First-principles data

LiThF₅ (P2₁2₁2₁, orthorhombic) | r²SCAN | computed VBM–CBM gap 7.00 eV
CaPtF₆ (R-3m, rhombohedral) | HSE06 | computed VBM–CBM gap 4.86 eV